hybrid DFT (HSE06) run on Cu substituting for Si at the Σ13 (510)[001] symmetric tilt grain boundary in diamond-cubic Si, charge state q = 0, one solute per 1.51 nm² of boundary (remark: not checked against measurements) finished: solute binding energy at the most stable site relative to a substitutional site in bulk Si, negative if bound = -0.94 eV